Computed values

DFT-HSE06 predicts that the Fe(Si) defect in 4H-SiC (4H polytype, charge -2, spin 2, on the hexagonal site of Si, about Cs symmetry, nucleus: C with 3 Si at 1.81 to 1.82 Å and 1 Fe at 2.05 Å, 2.05 Å from the atom with the most spin) (remark: sensitive to the k-mesh) has a ¹³C Fermi contact term a of -2.37 MHz, an axial component b of the carbon-13 hyperfine tensor (A∥ = a + 2b) of 1.30 MHz, a spin-up minus spin-down electron count in the atom's Voronoi cell of 0.034 electrons and a l = 0 projected spin population in the atom's PAW sphere of -0.002 electrons.